formula & space group & system & method & remark & line resistivity at 295 K (5 nm CD, aspect ratio 1) [uOhm cm] & line resistivity at 295 K (10 nm CD, aspect ratio 1) [uOhm cm] & line resistivity at 295 K (20 nm CD, aspect ratio 1) [uOhm cm] \\
\hline
Lu2Ni2In & Cmmm & (011) top surface, current along [100], single crystal with fully diffuse surfaces, with the a axis shorter than b & r2SCAN + a Boltzmann size-effect model & not checked against measurements; its bulk resistivity comes from a calculation that missed its lab check & 19.4 & 14.7 & 12.4 \\
CaAg2 & Imma & (011) top surface, current along [100], single crystal with fully diffuse surfaces & r2SCAN + a Boltzmann size-effect model & not checked against measurements; its bulk resistivity comes from a calculation that missed its lab check & 23.6 & 14.7 & 10.2 \\
IrTa & Pmma & monocrystalline with (011) top facet, current flow along [01-1], zero surface specularity & PBEsol + a Boltzmann size-effect model & not checked against measurements; its bulk resistivity comes from a calculation that missed its lab check; the lattice has imaginary phonons at 295 K in one or more functionals & 42.3 & 33.6 & 29.5 \\